First-principles data

Compound; Space group; Functional; Shear modulus [GPa]; Elastic modulus [GPa]
BaAg3Al5; Cmcm; r²SCAN; 34; 89
Nd4AlSe3; I4/mmm; r²SCAN+rVV10; 41; 103
LiNi2O4; Imma; r²SCAN+U+rVV10; 68; 177
La2OSe2; P2_1/c; r²SCAN; 32; 85
Lu2CSe; R-3m; r²SCAN; 84; 202
La2Si3O9; P-1; r²SCAN; 28; 67
C6H8N4; Pna21; r²SCAN; 6; 17
TbZrSb; I4/mmm; r²SCAN+rVV10; 45; 116
TiSn2O6; Cmmm; r²SCAN; 104; 269
Hf5NiSn3; P63/mcm; r²SCAN; 65; 166
CsPI3; P21/c; r²SCAN+rVV10; 5; 13
TeSeO4; Ima2; r²SCAN; 22; 56
SrCa3Hf4O12; Pm; r²SCAN+rVV10; 100; 251
HoIrCu; Imma; r²SCAN; 56; 151
Ca3Au2Cd3; P-62m; r²SCAN; 16; 43
NbSiO4; Amm2; r²SCAN; 76; 192
RuBe16Sn8Ge7As32; P-4; r²SCAN; 51; 123
YAu2Si2; I4/mmm; LDA; 51; 137
Sc11Pt4Al9; Cmmm; r²SCAN; 54; 137
Ac5Te7; C2/m; r²SCAN+rVV10; 18; 48
LaZn3In; Cmme; r²SCAN+rVV10; 42; 106
CuIn2AsTe2; I-4m2; r²SCAN+rVV10; 24; 62
Li2SmAu3; P4/mmm; r²SCAN; 27; 71
Mg2ZrIn3; Cmmm; r²SCAN; 44; 108